DFT results

Within PBEsol+DMFT, Pb2NiF6 (P-3) is found to have a maximum dynamically screened moment of a d shell in the paramagnetic state of 1.934 μ_B and a maximum instantaneous local moment of a d shell of 1.951 μ_B.